Crystal & Symmetry & System & measured & Functional & Result \\
\hline
TaVO4 & P-421m & - & - & PET-OMat-S (machine-learned potential) & lowest optical phonon at the zone centre (negative if imaginary) 124.0 cm⁻¹ \\
BaSrRhO4 & I4mm & - & - & GGA-PBE & density of states within about 0.2 eV of the Fermi level 0.505 states/eV per atom; spin polarisation near the Fermi level -46.55 % \\
AuInSn2 & P-3m1 & - & - & PET-OMat-S (machine-learned potential) & bulk modulus 30 GPa \\
rhombohedral SbI3 & - & +1% biaxial strain parallel to (0001), zero out-of-plane strain & unstrained SbI3 (R-3): band gap = 2.2 eV & HSE06@PBE & theoretical band gap 2.6 eV \\